HSE06 on r2SCAN+rVV10 geometries predicts that layered h-AlN (constrained to planar sheets) (unstrained) (remark: not checked against measurements) has a ΔE vs. wurtzite (B4) of 215.9 meV per formula unit.
r2SCAN+rVV10 gives rock salt Al0.75Sc0.25N with Ge on 18.8% of the cation sites and compensating vacancies on 6.25% of the cation sites (stress-free, one quasi-random Al24Sc12Ge9N48 cell) (remark: this method missed its lab check) a ΔE vs. wurtzite (B4) of 195.2 meV per formula unit.
HSE06 on r2SCAN+rVV10 geometries gives rock-salt GaN doped with 41.7 at.% Er (cation basis) (zero stress, one Ga28Er20N48 special quasirandom structure (SQS)) (remark: the same calculation in r2SCAN+rVV10 missed its lab check) a ΔE vs. wurtzite (B4) of 358.8 meV per formula unit.
r²SCAN gives zincblende Ga0.75Sc0.25N with 16.7% La cation substitution (zero stress, one Ga28Sc12La8N48 special quasirandom structure (SQS)) (remark: not checked against measurements) a ΔE vs. wurtzite (B4) of 49.9 meV per formula unit.
r²SCAN gives ZB AlN:Be,O (8.33% of cations replaced by Be, 8.33% of anions by O) (zero stress, one Al44Be4N44O4 special quasirandom structure (SQS)) (remark: not checked against measurements) a ΔE vs. wurtzite (B4) of 44.4 meV per formula unit.
r2SCAN+rVV10 gives layered hexagonal GaN co-doped with 8.33 cat% Mg and 8.33 cat% Hf, held flat (zero stress, one Ga40Mg4Hf4N48 special quasirandom structure (SQS)) (remark: not checked against measurements) a ΔE vs. wurtzite (B4) of 340.3 meV per formula unit.
r²SCAN gives layered hexagonal (held flat) AlN with Zn on 16.7% of the cation sites and Hf on 16.7% of the cation sites (stress-free, one quasi-random Al32Zn8Hf8N48 cell) (remark: not checked against measurements) a ΔE vs. wurtzite (B4) of 171.4 meV per formula unit.
r2SCAN+rVV10 predicts that Hf-substituted GaN in the zinc blende structure, 18.8% of cation sites, charge-balanced by empty cation sites (6.25% of cation sites) (zero stress, one Ga36Hf9N48 special quasirandom structure (SQS)) (remark: not checked against measurements) has a ΔE vs. wurtzite (B4) of 49.2 meV per formula unit.
LDA predicts that layered h-Al0.67Sc0.33N (constrained flat) with 18.8 cat.% Be and charge-compensating nitrogen vacancies (6.25% of N sites) (zero stress, one Al23Sc16Be9N45 special quasirandom structure (SQS)) (remark: not checked against measurements) has a ΔE vs. wurtzite (B4) of 42.5 meV per formula unit.
LDA gives layered hexagonal GaN co-doped with 8.33 cat% Zn and 4.17 cat% Nb, held flat (zero stress, one Ga42Zn4Nb2N48 special quasirandom structure (SQS)) (remark: not checked against measurements) a ΔE vs. wurtzite (B4) of 407.1 meV per formula unit.
r²SCAN gives B3-type AlN with cation-site occupancies of 16.7% Ca and 8.33% Ta (zero stress, one Al36Ca8Ta4N48 special quasirandom structure (SQS)) (remark: not checked against measurements) a ΔE vs. wurtzite (B4) of 116.6 meV per formula unit.
r²SCAN predicts that cubic (B1) GaN with 2.08% cation-site Be and 2.08% anion-site O substitution (zero stress, one Ga47BeN47O special quasirandom structure (SQS)) (remark: the same calculation in r2SCAN+rVV10 missed its lab check) has a ΔE vs. wurtzite (B4) of 931.5 meV per formula unit.